V_O + H near the interface of a-SiO2 on a-InGaZnO4 (model 2), d_int = 6.6 Å (in a-InGaZnO4, from interface #1) by DFT-HSE06 (remark: one site in one model; one charge is only metastable; the passivant doesn't stay bonded at the defect; includes a wider rearrangement of the stack; its depth differs with its charge; this method missed its lab check) => +3/+2 CTL referenced to the VBM of amorphous InGaZnO4 3.95 eV